Y–Pb pair (neutral atoms, isolated), lowest state found, head-on (180° c.m. scattering), c.m. energies; scalar-relativistic MP2 (remark: not checked against measurements); distance of closest approach at 300 eV: 0.991 angstrom; distance of closest approach at 1000 eV: 0.738 angstrom; distance of closest approach at 3000 eV: 0.535 angstrom